Calculated properties

MoSi2 growth on Si-terminated h-MoSi2(10-11) by thermal ALD with sequential MoCl4 and SiH4 pulses, doses: 10 Pa for 2 s then 100 Pa for 10 s, with 5 s purges; a mean-field microkinetic model on RPBE//rev-vdW-DF2 (worse than guessing on published processes) (remark: this model missed its lab check; some by-products' volatility is assumed; saturation is unsure, as dense layers rebuild the surface; self-limited growth, off the film's composition); net GPC (Mo, 200 °C): 0.36 atoms/nm²; net GPC (Si, 200 °C): 0.14 atoms/nm²
thermal ALD cycle MoF6 → purge → SiH4 → purge → H2 → purge for Mo5Si3 on the Si-terminated (110) surface of Mo5Si3, doses: 10 Pa for 2 s then 100 Pa for 10 s then 100 Pa for 10 s, with 5 s purges; a mean-field microkinetic model on RPBE//rev-vdW-DF2 (worse than guessing on published processes) (remark: this model missed its lab check; some by-products' volatility is assumed; saturation is unsure, as dense layers rebuild the surface; self-limited growth, off the film's composition); net GPC (Mo, 300 °C): 1.7 atoms/nm²; net GPC (Si, 300 °C): 3.4 atoms/nm²